With r2SCAN on HSE06 geometries, we obtain for an Y–Mg defect pair (Y_Hf–Mg_Hf) in HZO (space group No. 7) (polar orthorhombic phase, Hf and Zr in alternate (001) planes, charge 0, spin 1/2, about C1 symmetry, nucleus: Zr with 7 O at 2.06 to 2.27 Å, 2.1 Å from the atom with the most spin) (remark: a lower, rearranged state exists; the isotropic part lacks core polarization; in a test radical the isotropic part was over 25% off the all-electron value) an anisotropic component (A∥ − A_iso)/2 of the ⁹¹Zr hyperfine tensor of -0.58 MHz. Calculations on a Mg–C defect pair (Mg_Zr–C_O) in monoclinic zirconia (space group No. 14) (charge +1, spin 1/2, on the O site with 3 Zr at a mean 2.09 Å, about C1 symmetry, nucleus: Zr with 7 O at 2.10 to 2.20 Å, 3.36 Å from the atom with the most spin) with DD-PBE0 on HSE06 geometries (remark: this charge is never the stable one; the isotropic part lacks core polarization) yield an anisotropic component (A∥ − A_iso)/2 of the ⁹¹Zr hyperfine tensor of -1.35 MHz.